Computed values

Q: What does HSE06 give for an arsenic substitutional on germanium (As_Ge) (next to 3 Hf and 6 Ru) in Ge1 Hf1 Ru1 [Cc, monoclinic] (site fraction 1/12)?
A: The substitution energy E_sub is -0.21 eV.

Task: estimate the PET-OMat-S (machine-learned potential) result for an arsenic substitutional on silicon (As_Si) in Au2 Si2 Y1 [I4/mmm, tetragonal] (site fraction 1/10).
Answer: substitution energy E_sub 0.43 eV

Task: estimate the rev-vdW-DF2 result for a bismuth substitutional on tellurium (Bi_Te) (site 2 of 3) in Mo3 Se5 Te3 W1 [Pm, monoclinic] (site fraction 1/6) (remark: doubtful: it includes the strain energy of another functional's geometry).
Answer: substitution energy E_sub 1.33 eV

Task: estimate the PBEsol result for an iron substitutional on platinum (Fe_Pt) in Pt2 Sn1 Y2 [P4/mbm, tetragonal] (site fraction 1/12) (remark: doubtful).
Answer: substitution energy E_sub 2.67 eV

Q: What does MACE-MPA-0 (machine-learned potential) give for a lithium substitutional on aluminum (Li_Al) (next to 7 Al and 5 Mn) in rhombohedral Mn₅Al₈ (site fraction 1/16)?
A: The substitution energy E_sub is 0.84 eV.

Task: estimate the PBEsol result for a lead substitutional on gallium (Pb_Ga) in Ga1 In1 Li2 Se4 [I-4, tetragonal] (site fraction 1/5).
Answer: substitution energy E_sub 1.57 eV

Task: estimate the HSE06 result for a lead substitutional on indium (Pb_In) in Au2 Bi1 In1 [Pmmn, orthorhombic] (site fraction 1/8).
Answer: substitution energy E_sub 0.41 eV

Task: estimate the HSE06+D3(BJ) result for Te substituting for Se (site 1 of 4) in 6R-TaSe2 [R3m] (1 in 16) (remark: doubtful: the cells may differ in a second way, such as a distortion that only some of them made, so their differences needn't come from the stated change).
Answer: substitution energy E_sub 0.64 eV

Q: What does r²SCAN give for Zn substituting for Al (next to 6 Cu) in TiCu7Al5 [C2] (1 in 10)?
A: The substitution energy E_sub is 0.52 eV.

Q: What does WC give for an indium substitutional on thallium (In_Tl) in Lu1 S2 Tl1 [R-3m, rhombohedral] (site fraction 1/7) (remark: doubtful: it includes the strain energy of another functional's geometry)?
A: The substitution energy E_sub is 0.30 eV.

Task: estimate the r²SCAN result for a magnesium substitutional on indium (Mg_In) (site 6 of 7) in As2 In7 P4 Sb1 [Imm2, orthorhombic] (site fraction 1/14).
Answer: substitution energy E_sub 0.01 eV

Q: What does LDA give for Cd substituting for Mg in MgLaNi2As2 [C2/m] (1 in 4) (remark: doubtful: it includes the strain energy of another functional's geometry)?
A: The substitution energy E_sub is 1.06 eV.

Task: estimate the MACE-MPA-0 (machine-learned potential) result for Pb substituting for Ag in Ag2GaAl4 [R-3m] (1 in 8).
Answer: substitution energy E_sub 1.40 eV

Task: estimate the PBEsol result for a zinc substitutional on aluminum (Zn_Al) (site 1 of 2) in Al1 As1 Ga3 N3 [Cm, monoclinic] (site fraction 1/4) (remark: doubtful: it relaxed to a cell whose proportions differ from the given one's by over 8%).
Answer: substitution energy E_sub 1.55 eV

Task: estimate the r²SCAN result for a palladium substitutional on platinum (Pd_Pt) in Hf1 Mg1 Pt2 Sr1 [I-4m2, tetragonal] (site fraction 1/10).
Answer: substitution energy E_sub 1.00 eV

Task: estimate the optPBE-vdW result for an oxygen substitutional on nitrogen (O_N) (site 1 of 2) in N6 Y5 Zr1 [C2/m, monoclinic] (site fraction 1/18).
Answer: substitution energy E_sub -2.67 eV